DFT results

We ran r2SCAN+U shifted to the HSE06 gap on CuFeO3 [R-3] and found that its refractive index at 589 nm (E ⊥ c) is 4.00 and its refractive index n_c at 589 nm is 4.31.
When NaUO(PO4) [C2/c] is calculated with r2SCAN+U shifted to the HSE06 gap, the refractive index at 589 nm for light polarized almost perpendicular to the bc plane is 1.68, the refractive index n_b at 589 nm is 1.70 and the principal index of refraction at λ = 589 nm with vibration direction 7° from c is 1.81.
When LiPuBr4 [P2/m] is calculated with r2SCAN+rVV10 shifted to the HSE06 gap, the refractive index n at 22° from [100] (λ = 589 nm) is 1.79, the refractive index n_b at 589 nm is 1.86 and the principal index of refraction at λ = 589 nm with vibration direction 20° from c is 1.87.
When zincospiroffite (Zn2Te3O8) is calculated with r2SCAN shifted to the HSE06 gap, the refractive index n at 37° from [100] (λ = 589 nm) is 2.00, the refractive index n_b at 589 nm is 2.03 and the principal index of refraction at λ = 589 nm with vibration direction 27° from c is 2.16.
We ran r2SCAN shifted to the HSE06 gap on PbCuScS3 [Cmcm] and found that its n (E ∥ a, λ = 589 nm) is 3.39, its refractive index n_b at 589 nm is 3.27 and its refractive index n_c at 589 nm is 3.37.
We ran r2SCAN+rVV10 shifted to the HSE06 gap on C7H11NO4 [P21] and found that its principal index of refraction at λ = 589 nm with vibration direction 36° from c is 1.57, its refractive index n_b at 589 nm is 1.66 and its refractive index n at 44° from [100] (λ = 589 nm) is 1.70.
When CdPuCl6 [C2/m] is calculated with r2SCAN+rVV10 shifted to the HSE06 gap, the refractive index n_b at 589 nm is 1.88, the principal index of refraction at λ = 589 nm with vibration direction 53° from c is 1.99 and the refractive index n at 36° from [100] (λ = 589 nm) is 2.04.
When GdCdSbO [P4/nmm] is calculated with r2SCAN shifted to the HSE06 gap, the refractive index at 589 nm (E ⊥ c) is 3.83 and the refractive index n_c at 589 nm is 3.87.
When Ca2Mg2As2O [I4/mmm] is calculated with r2SCAN shifted to the HSE06 gap, the refractive index at 589 nm (E ⊥ c) is 3.24 and the refractive index n_c at 589 nm is 2.97.
When FeSO3 [Pnma] is calculated with r2SCAN+U shifted to the HSE06 gap, the n (E ∥ a, λ = 589 nm) is 1.86, the refractive index n_b at 589 nm is 2.00 and the refractive index n_c at 589 nm is 1.96.
We ran r2SCAN+rVV10 shifted to the HSE06 gap on CsNdHgTe3 [Cmcm] and found that its n (E ∥ a, λ = 589 nm) is 3.30, its refractive index n_b at 589 nm is 2.94 and its refractive index n_c at 589 nm is 3.31.
When C9H11NOS [P-1] is calculated with r2SCAN+rVV10 shifted to the HSE06 gap, the n(589 nm) at 23° from the b axis is 1.62, the refractive index n at 15° from [100] (λ = 589 nm) is 1.85 and the principal index of refraction at λ = 589 nm with vibration direction 40° from c is 2.07.
When PaTiO4 [P2/c] is calculated with r2SCAN shifted to the HSE06 gap, the refractive index n at 30° from [100] (λ = 589 nm) is 1.12, the refractive index n_b at 589 nm is 2.11 and the principal index of refraction at λ = 589 nm with vibration direction 22° from c is 2.39.
In the lab, Al2O3 (phase not stated) shows a refractive index of 1.7866 (at 400 nm, in the basal plane, 298 K). When θ-Al2O3 [C2/m] is calculated with r2SCAN shifted to the HSE06 gap, the principal index of refraction at λ = 589 nm with vibration direction 18° from c is 1.69, the refractive index n at 32° from [100] (λ = 589 nm) is 1.69 and the refractive index n_b at 589 nm is 1.70.
We ran r2SCAN+rVV10 shifted to the HSE06 gap on Cs2NiVS4 [C2/c] and found that its refractive index n at 23° from [100] (λ = 589 nm) is 2.31, its principal index of refraction at λ = 589 nm with vibration direction 50° from c is 2.42 and its n(589 nm) at 4° from the b axis is 2.79.
We ran r2SCAN shifted to the HSE06 gap on Lu2PuO6 [Immm] and found that its n (E ∥ a, λ = 589 nm) is 2.79, its refractive index n_b at 589 nm is 2.77 and its refractive index n_c at 589 nm is 3.08.
When CsLiDy2S4 [Cmcm] is calculated with r2SCAN+rVV10 shifted to the HSE06 gap, the n (E ∥ a, λ = 589 nm) is 2.39, the refractive index n_b at 589 nm is 2.33 and the refractive index n_c at 589 nm is 2.36.
We ran r2SCAN shifted to the HSE06 gap on Pr3Al4AmO12 [C2] and found that its refractive index at 589 nm nearly normal to the ab plane is 1.96, its refractive index n_b at 589 nm is 2.00 and its refractive index n at 3° from [100] (λ = 589 nm) is 2.03.
We ran r2SCAN shifted to the HSE06 gap on AgInMo2O8 [P-3m1] and found that its refractive index at 589 nm (E ⊥ c) is 1.97 and its refractive index n_c at 589 nm is 2.00.
When BeCdGe2As4 [I-4] is calculated with r2SCAN shifted to the HSE06 gap, the refractive index at 589 nm (E ⊥ c) is 4.22 and the refractive index n_c at 589 nm is 4.21.
We ran r2SCAN shifted to the HSE06 gap on Na3Cr2PuS6 [C2/m] and found that its refractive index at 589 nm nearly normal to the ab plane is 2.43, its refractive index n_b at 589 nm is 3.34 and its refractive index n at 3° from [100] (λ = 589 nm) is 3.56.
When TlBa2RuO6 [C2/m] is calculated with r2SCAN shifted to the HSE06 gap, the refractive index n at 34° from [100] (λ = 589 nm) is 2.76, the n(589 nm) at 25° from the b axis is 2.78 and the principal index of refraction at λ = 589 nm with vibration direction 11° from c is 2.79.
When Cs4AsH [C2/c] is calculated with r2SCAN+rVV10 shifted to the HSE06 gap, the refractive index n at 9° from [100] (λ = 589 nm) is 2.84, the refractive index at 589 nm nearly normal to the ab plane is 2.75 and the refractive index n_b at 589 nm is 2.75.
When TlPbAlF6 [Imma] is calculated with r2SCAN shifted to the HSE06 gap+SOC, the n (E ∥ a, λ = 589 nm) is 1.70, the refractive index n_b at 589 nm is 1.72 and the refractive index n_c at 589 nm is 1.71.
We ran r2SCAN+rVV10 shifted to the HSE06 gap on CsSbS6 [P21/c] and found that its refractive index n_b at 589 nm is 2.38, its refractive index n at 36° from [100] (λ = 589 nm) is 2.64 and its principal index of refraction at λ = 589 nm with vibration direction 17° from c is 2.80.
When K2BrClF8 [Immm] is calculated with r2SCAN shifted to the HSE06 gap, the n (E ∥ a, λ = 589 nm) is 1.38, the refractive index n_b at 589 nm is 1.81 and the refractive index n_c at 589 nm is 1.82.
We ran r2SCAN shifted to the HSE06 gap on CaLu2O4 [Pnma] and found that its n (E ∥ a, λ = 589 nm) is 1.95, its refractive index n_b at 589 nm is 1.99 and its refractive index n_c at 589 nm is 1.97.
We ran r2SCAN+rVV10 shifted to the HSE06 gap on C8H16Cl2O2Pt [C2/c] and found that its principal index of refraction at λ = 589 nm with vibration direction 10° from c is 1.69, its refractive index n_b at 589 nm is 1.76 and its refractive index at 589 nm for light polarized almost perpendicular to the bc plane is 1.82.
When RbPa2Br8 [P-1] is calculated with r2SCAN+rVV10 shifted to the HSE06 gap, the refractive index n at 21° from [100] (λ = 589 nm) is 1.52, the n(589 nm) at 44° from the b axis is 1.84 and the principal index of refraction at λ = 589 nm with vibration direction 27° from c is 2.04.
We ran r2SCAN+U shifted to the HSE06 gap on Na2VO(SO4)2 [P212121] and found that its n (E ∥ a, λ = 589 nm) is 1.61, its refractive index n_b at 589 nm is 1.66 and its refractive index n_c at 589 nm is 1.69.
We ran r2SCAN shifted to the HSE06 gap on Na5NbO5 [C2/c] and found that its refractive index n_b at 589 nm is 1.72, its principal index of refraction at λ = 589 nm with vibration direction 33° from c is 1.76 and its refractive index n at 49° from [100] (λ = 589 nm) is 1.79.
When Cm2ReO5 [I4/m] is calculated with r2SCAN shifted to the HSE06 gap, the refractive index at 589 nm (E ⊥ c) is 2.67 and the refractive index n_c at 589 nm is 2.74.